Calculated properties

PBEsol run on RuPt [P4/mmm], Pd substituting for Pt, under -1.6% of biaxial strain in the (001) plane, 25% Pd finished: a = 2.656 Å
PBEsol run on orthorhombic WTaO4 [Cmmm, orthorhombic] finished: a = 7.004 Å, b lattice parameter = 7.048 Å, cell length c = 2.760 Å, D_calc = 10.45 g/cm³, average nearest-neighbor distance = 1.994 Å, closest atom–atom distance = 1.976 Å
PBEsol run on rhombohedral TiCeS2 [R-3m, rhombohedral] finished: a = 3.734 Å, cell length c = 17.87 Å, D_calc = 5.821 g/cm³, average nearest-neighbor distance = 2.565 Å, closest atom–atom distance = 2.503 Å
r2SCAN run on hexagonal Ga2InN3 [P63mc, hexagonal], Mg_Ga (site 2 of 2), 1/12 substitution finished: a = 3.306 Å, cell length c = 16.29 Å, average distance from the impurity site to the 4 nearest atoms = 2.091 Å, change in cell volume per atom = 0.485 %